Calculated properties

NbWSSe3 (P3m1, No. 156), +1% isotropic strain within the (0001) plane; GGA-PBE; density of states within about 0.2 eV of the Fermi level 0.495 states/eV per atom
Cs-I, uniaxial strain ∥ [001]: -1.6%; optB88-vdW; density of states within about 0.2 eV of the Fermi level 1.307 states/eV per atom; mean Fermi velocity 5.447 10⁵ m/s